First-principles data

With LAK ΔSCF on r2SCAN geometries, we obtain for a Hf atom (bonded to 5 O at 1.99 to 2.22 Å, 1 H at 2.31 Å and 1 Pt at 3.00 Å; bonded to the added H; 3.0 Å into the monoclinic HfO2(010) from the electrode's outer plane) at H on O's site (1.7 Å into the monoclinic HfO2(010) from the electrode's outer plane) in a stack of monoclinic HfO2(010) between Pt(111) electrodes (remark: atoms' shifts narrowly missed their lab check; one small model of the interface; the oxide's binding energies are probably too high) a difference of the Hf 4f binding energy from that of gaseous HfF4 (the solid's counted from the Fermi level, and the gas's from the vacuum level) of -8.84 eV.

With PBEsol ΔSCF on r2SCAN geometries, we obtain for a Hf atom (bonded to 7 O at 2.04 to 2.50 Å; bonded to the added O; 3.2 Å into the amorphous HfO2 from the electrode's outer plane) at interstitial O (1.4 Å outside the electrode's outer plane) in a stack of a-HfO2 between two W(110) contacts (6.2 extra O/nm²) (remark: atoms' shifts narrowly missed their lab check; one small model of the interface; the stack has a lower, rebuilt form; a final state screened by an electron from the metal, up to 1 eV under the poorly screened one; the oxide's binding energies are probably too high) a difference of the Hf 4f binding energy from that of gaseous HfF4 (the solid's counted from the Fermi level, and the gas's from the vacuum level) of -7.98 eV.